DFT results

## tetragonal MnFe7 (114) surface [I4/mmm]
r²SCAN results
work function: 4.7 eV